Computed values

NaSc2O2(PO4) (P-1), treated as non-magnetic by r2SCAN+rVV10 → mass per unit volume 3.48 g cm⁻³, cohesive energy Ec 6.20 eV per atom
In2SiS5 (P21) by r2SCAN+rVV10 → mass per unit volume 3.63 g cm⁻³, energy relative to competing phases 45 meV atom⁻¹, cohesive energy Ec 3.91 eV per atom
AuGa3O6 (Pmc21) by r2SCAN → mass per unit volume 6.28 g cm⁻³, energy relative to competing phases 43 meV atom⁻¹, cohesive energy Ec 4.46 eV per atom
In2SnO4 (I4/mmm) by r2SCAN+rVV10 → mass per unit volume 6.57 g cm⁻³, energy relative to competing phases 131 meV atom⁻¹, cohesive energy Ec 4.53 eV per atom
KAl2SbO6 (Cm) by r2SCAN → mass per unit volume 4.40 g cm⁻³, energy relative to competing phases 7 meV atom⁻¹, cohesive energy Ec 5.30 eV per atom
K2SnTe3 (Cmce) by r2SCAN → mass per unit volume 4.32 g cm⁻³, energy relative to competing phases -7 meV atom⁻¹, cohesive energy Ec 2.80 eV per atom
Te2Se2O3 (P-62c) by r2SCAN+rVV10 → mass per unit volume 5.03 g cm⁻³, energy relative to competing phases 184 meV atom⁻¹, cohesive energy Ec 3.25 eV per atom
scandium oxide (R-3c) by r2SCAN → mass per unit volume 3.92 g cm⁻³, cohesive energy Ec 7.14 eV per atom; vs observed: Sc2O3 (Ia-3): cohesive energy 7.07 eV per atom (heats of formation); Sc2O3 (cubic, Ia-3): density 3860 kg/m³
Mn2MoF7 (C2) by r2SCAN → mass per unit volume 4.23 g cm⁻³, energy relative to competing phases 30 meV atom⁻¹, cohesive energy Ec 4.57 eV per atom
aluminum oxybromide (Pca21) by rev-vdW-DF2 → mass per unit volume 3.35 g cm⁻³, energy relative to competing phases 27 meV atom⁻¹
ZrSnSiO6 (Pna21) by r2SCAN+rVV10 → mass per unit volume 5.09 g cm⁻³, energy relative to competing phases 245 meV atom⁻¹, cohesive energy Ec 6.21 eV per atom
SrFe2SiO5 (P-1) by r2SCAN+U → mass per unit volume 4.45 g cm⁻³, energy relative to competing phases 85 meV atom⁻¹